Simulation summary

LDA predicts that Cd$_{2}$Zn$_{3}$S$_{4}$Se [Cm, #8] (remark: doubtful: it includes the strain energy of another functional's geometry) has a ΔH$_{mix}$ relative to Cd$_{5}$S$_{4}$Se (Imm2) and Zn$_{5}$S$_{4}$Se (Imm2) of 9.535 meV per atom.
r²SCAN predicts that WTi [P2$_{1}$/m, #11] has a near-Fermi-level density of states (DOS, window half-width ≈ 0.4 eV) of 1.128 states/eV per atom.
PBEsol+D3(BJ) gives a Zn substitutional on B in MgRbBO$_{3}$ [P6$_{3}$/mmc, #194] (substituted fraction x = 1/6) (remark: doubtful: it includes the strain energy of another functional's geometry) a ΔE$_{sub}$ of 5.2 eV.
PBEsol predicts that the GaInTe$_{5}$ (100) surface [I$\bar{4}$, #82] (4.0-Å-thick slab) (remark: doubtful: the cell's symmetry or starting geometry may have kept it from a lower structure) has a VBM depth below vacuum of 4.9 eV.